| compound | space group | method | remark | incompressibility [GPa] |
|---|---|---|---|---|
| CaRhPdGe2 | I-4m2 | hybrid DFT (HSE06) | - | 104 |
| UIn3 | Pm-3m | DFT-PBEsol | not the ground state | 79 |
| lutetium polonide | P63/mmc | DFT (r2SCAN) | - | 57 |
| GaAl3N3Sb | Cm | MACE-MPA-0 (machine-learned potential) | doubtful: it relaxed to a cell whose proportions differ from the given one's by over 8% | 44 |